DFT results

r2SCAN-D4//ωB97X-D3(BJ) predicts that the gas-phase dissociation Hacac → CH3C(OH)CHCO + CH3 (parent molecule: acetylacetone (enol)) (remark: not checked against measurements) has a bond dissociation energy at 0 K of 3.54 eV.
CCSD(T)//ωB97X-D3(BJ) gives the gas-phase dissociation AlMe(SMe) → Al(SMe) + CH3 (remark: not checked against measurements) a bond dissociation energy at 0 K of 1.69 eV.
r2SCAN-D4//ωB97X-D3(BJ) gives Ru(C2H4)(CO)3 → Ru(CO)3 + C2H4 (gas phase) (remark: not checked against measurements) a bond dissociation energy at 0 K of 1.60 eV.
ωB97M-V//ωB97X-D3(BJ) predicts that the gas-phase dissociation Me2SO → CH3S(O)CH2 + H (parent molecule: dimethyl sulfoxide) (remark: not checked against measurements) has a bond dissociation energy at 0 K of 4.32 eV.
B2GP-PLYP-D3(BJ)//ωB97X-D3(BJ) gives the vapor-phase elimination of atomic Cl from LaCl2(NCO) to give LaCl(NCO) (remark: not checked against measurements) a bond dissociation energy at 0 K of 5.27 eV.
r2SCAN-D4//ωB97X-D3(BJ) predicts that the vapor-phase elimination of atomic O from AsOBr3 to give AsBr3 (remark: not checked against measurements) has a bond dissociation energy at 0 K of 3.13 eV.
r2SCAN-D4//ωB97X-D3(BJ) gives the gas-phase dissociation Ru(MeCp)(NH2) → Ru(NH2) + MeCp (remark: not checked against measurements) a bond dissociation energy at 0 K of 4.39 eV.
PBE0-D3(BJ)//ωB97X-D3(BJ) predicts that the gas-phase dissociation CuCp(PF3) → Cu(PF3) + Cp (remark: not checked against measurements) has a bond dissociation energy at 0 K of 3.76 eV.
CCSD(T)//ωB97X-D3(BJ) predicts that the vapor-phase elimination of atomic Cl from MoClBr3 to give MoBr3 (remark: not checked against measurements; some of this molecule's thresholds have a large triples correction) has a bond dissociation energy at 0 K of 3.40 eV.
ωB97M-V//ωB97X-D3(BJ) predicts that the vapor-phase elimination of atomic H from SiH(NH2)3 to give Si(NH2)3 (remark: not checked against measurements) has a bond dissociation energy at 0 K of 4.09 eV.
ωB97M-V//ωB97X-D3(BJ) predicts that the gas-phase dissociation Rh(SiH3)(CO) → Rh(CO) + SiH3 (remark: not checked against measurements) has a bond dissociation energy at 0 K of 2.70 eV.
PBE0-D3(BJ)//ωB97X-D3(BJ) predicts that the gas-phase dissociation Fe(C4H6)(CO) → Fe(CO) + 1,3-C4H6 (ligand: butadiene) (remark: not checked against measurements; a ground state's spin is unsure) has a bond dissociation energy at 0 K of 2.27 eV.